DFT results

- Zr2AuCd (P4mm): SevenNet-0 (machine-learned potential) lowest zone-centre optic mode frequency (negative when imaginary) 68.46 cm^-1